compound, system, functional, remark, Fermi level above the 4H-SiC VBM at which charge states +2 and +1 have equal formation energy [eV]
C interstitial near the 4H-SiC(112̄0)/nitrided SiO₂ interface, "0.9 Å into the 4H-SiC from interface 2, bonded to 1 O at charge +2, bonded to 1 N + 3 Si at charge -2", HISS, one site in one model; not converged with the cell's size; its depth differs with its charge; the same calculation in HSE06 missed its lab check, 0.57